Computed values

r²SCAN shifted to the HSE06 gap run on rhombohedral Ba₂AmTaO₆ (R-3, No. 148) finished: onset of direct absorption at 1 per μm = 3.25 eV, calculated onset above band gap = 0.21 eV, onset of direct absorption at 10 per μm = 3.28 eV, direct absorption at 589 nm = 0.00 per μm, efficiency of an ideal solar cell 0.5 μm thick by direct absorption = 1.4 %
r²SCAN+rVV10 shifted to the HSE06 gap run on monoclinic Pd₂GeO₆ (C2/m, No. 12) finished: onset of direct absorption at 1 per μm = 3.22 eV, calculated onset above band gap = 0.38 eV, onset of direct absorption at 10 per μm = 3.58 eV, direct absorption at 589 nm = 0.00 per μm, efficiency of an ideal solar cell 0.5 μm thick by direct absorption = 2.3 %
r²SCAN+rVV10 shifted to the HSE06 gap run on triclinic C₁₆H₁₆CuO₄ (P-1, No. 2) finished: onset of direct absorption at 1 per μm = 3.76 eV, calculated onset above band gap = 0.33 eV, onset of direct absorption at 10 per μm = 4.24 eV, direct absorption at 589 nm = 0.00 per μm, efficiency of an ideal solar cell 0.5 μm thick by direct absorption = 0.3 %
r²SCAN shifted to the HSE06 gap run on Ba2Sr2CaTi5O15 (Pm) finished: onset of direct absorption at 1 per μm = 3.98 eV, calculated onset above band gap = 0.55 eV, onset of direct absorption at 10 per μm = 4.37 eV, direct absorption at 589 nm = 0.00 per μm, efficiency of an ideal solar cell 0.5 μm thick by direct absorption = 0.0 %
r²SCAN+rVV10 shifted to the HSE06 gap run on triclinic C₁₀H₁₂N₆O₄S₂ (P-1, No. 2) finished: onset of direct absorption at 1 per μm = 4.44 eV, calculated onset above band gap = 0.01 eV, onset of direct absorption at 10 per μm = 4.64 eV, direct absorption at 589 nm = 0.00 per μm, efficiency of an ideal solar cell 0.5 μm thick by direct absorption = 0.0 %
r²SCAN shifted to the HSE06 gap with spin–orbit coupling run on monoclinic K₃Ac₂BiS₆ (C2/m, No. 12) finished: onset of direct absorption at 1 per μm = 3.23 eV, calculated onset above band gap = 0.03 eV, onset of direct absorption at 10 per μm = 3.23 eV, direct absorption at 589 nm = 0.00 per μm, efficiency of an ideal solar cell 0.5 μm thick by direct absorption = 2.6 %
r²SCAN+U shifted to the HSE06 gap run on Ca3Fe2O6 (I4/mmm) finished: onset of direct absorption at 1 per μm = 3.80 eV, calculated onset above band gap = 0.36 eV, onset of direct absorption at 10 per μm = 3.96 eV, direct absorption at 589 nm = 0.00 per μm, efficiency of an ideal solar cell 0.5 μm thick by direct absorption = 0.3 %
r²SCAN shifted to the HSE06 gap run on monoclinic Ba₂As₃O₆Br (P2₁/m, No. 11) finished: onset of direct absorption at 1 per μm = 4.95 eV, calculated onset above band gap = 0.17 eV, onset of direct absorption at 10 per μm = 5.27 eV, direct absorption at 589 nm = 0.00 per μm, efficiency of an ideal solar cell 0.5 μm thick by direct absorption = 0.0 %